| formula | system | functional | remark | ΔEB(Ta 4f) relative to TaF5 vapor (solid referred to the Fermi level, vapor to the vacuum level) [eV] | ΔBE of Ta 4f (reference: mean line inside the electrode, defect absent) [eV] |
|---|---|---|---|---|---|
| TaN(001)/amorphous HfO2/TaN(001) with an excess of 4.8 O atoms nm⁻² | Ta atom (bonded to 4 N at 2.10 to 2.28 Å and 1 O at 2.16 Å; 2.3 Å from the defect's centre; in the electrode's outer plane) at an N vacancy (0.3 Å outside the electrode's outer plane) in a stack | r2SCAN ΔSCF | atoms' shifts narrowly missed their lab check; one small model of the interface; the stack has a lower, rebuilt form; includes a wider rearrangement of the stack; atoms move off their sites | -12.10 | -0.24 |